Computed values

KNiF5 [P212121] was studied in r2SCAN meta-GGA, where its shear modulus equals 15 GPa and its Young's modulus equals 37 GPa. The (100) facet of Ir2B [P42/mnm] was studied in r2SCAN meta-GGA, where its surface energy equals 1.2 J/m2. anti-ThCr2Si2-type La2BiO2 was studied in DFT (PBEsol), where its formation energy equals -2.7 eV/atom. LiZn2Ge [F-43m] was studied in r2SCAN meta-GGA, where its volume equals 15 Å³/atom. Within DFT (PBEsol), the (103) facet of Mg2HfIr2Au [P4/mmm] is found to have a work function of 4.3 eV. Lu2Ge3O9 [P213] (compare: mixture) was studied in DFT (PBEsol), where its volume in PBEsol equals 15.19 Å³ per atom and its formation energy in PBEsol equals -2.391 eV per atom. The (11-22) facet of AlGe2Si2As [P3m1] was studied in r2SCAN meta-GGA (remark: may be polar), where its surface energy equals 1.2 J/m2. Within HSE06+D3, BS [R3m] is found to have a net magnetic moment of 0.0 μB/atom.